Simulation summary

compound; symmetry; method; result
Cd2V2O7; P-1; r2SCAN; bulk modulus B0 112 GPa
CoSn; Pnma; r2SCAN; "electric field gradient (EFG) Vzz at cobalt nuclei 3.97 ×10²¹ V/m²; (Vxx − Vyy)/Vzz at the Co site 0.77; absolute value of the nuclear quadrupole coupling constant of cobalt 40.3 MHz; highest nuclear quadrupole resonance frequency of cobalt 8.10 MHz; electric field gradient (EFG) Vzz at tin nuclei -9.56 ×10²¹ V/m²; (Vxx − Vyy)/Vzz at the Sn site 0.51"
La2CoGaC; P4/mmm; r2SCAN; "bandwidth of hyperbolic dispersion 0.00 eV; average interband ε₂ between 800 and 2500 nm 41"
Ca2CoF7; Pnma; HSE06; calculated minimum direct band gap 4.38 eV
YTiGe4; Amm2; r2SCAN; "Re εr at 633 nm wavelength 5.7; Im(ε) at 633 nm 21"
hexagonal Laves phase HfFe2; -; r2SCAN; "interband contribution to ε2 at 3 eV 17; interband contribution to ε2 at 5 eV 7.5"
ZrMoSi; Pnma; r2SCAN; "average partial charge on zirconium by Bader partitioning 1.44 e; average partial charge on molybdenum by Bader partitioning -0.16 e; average partial charge on silicon by Bader partitioning -1.28 e"
SrAlH5; Pbcm; r2SCAN; "single-crystal elastic constant C44 31.4 GPa; single-crystal elastic constant C55 12.2 GPa; single-crystal elastic constant C66 30.7 GPa"
BiAlO3; P21/c; r2SCAN; "average QTAIM atomic volume of Bi 20.3 Å3; average QTAIM atomic volume of Al 3.5 Å3; average QTAIM atomic volume of O 15.2 Å3"
SrBiO3; R-3; r2SCAN; density 7.30 g/cc
LaNi6In6; Immm; r2SCAN; "electric field gradient (EFG) Vzz at lanthanum nuclei -5.61 ×10²¹ V/m²; (Vxx − Vyy)/Vzz at the La site 0.59; absolute value of the nuclear quadrupole coupling constant of lanthanum 27.9 MHz; highest nuclear quadrupole resonance frequency of lanthanum 5.77 MHz"
Zr2Mo4Zn3C3; C2/c; r2SCAN; (ρλ)_max (worst transport axis) 29.1 ×10⁻¹⁶ Ω m²
Pb2SnAs2S6; P-3; r²SCAN+rVV10 shifted to the HSE06 gap; "n(0) 3.12; ε_inf 9.71; index of refraction at 589 nm 3.62; optical birefringence (λ → ∞) 0.044; birefringence at a wavelength of 589 nm 0.411; direct-transition absorption onset at α = 1 × 10⁴ cm⁻¹ 1.77 eV"
CdInI3; C2/m; r²SCAN+rVV10; "average partial charge on cadmium by Bader partitioning 0.82 e; average partial charge on indium by Bader partitioning 0.66 e; average partial charge on iodine by Bader partitioning -0.49 e"
IOF3; P212121; r²SCAN+rVV10; "average QTAIM atomic volume of I 13.5 Å3; average QTAIM atomic volume of O 14.7 Å3; average QTAIM atomic volume of F 15.2 Å3"
HgPdF4; P21/c; r2SCAN; ΔE to next VB (same spin) 0.00 eV